With rev-vdW-DF2, we obtain for the CCHCHCHC(C)CHC* + O* → CCHC(C)CHCCHC* + OH* step on the (10-11) surface of Ru (remark: not checked against measurements) a reaction energy (each species adsorbed separately) of 0.16 eV.
Calculations on CCHCH2CCCHCHC* → CHCHCCCH2CHC* + C* on Ir(111) with r2SCAN+rVV10//rev-vdW-DF2 (remark: not checked against measurements) yield a reaction energy (each species adsorbed separately) of 0.10 eV.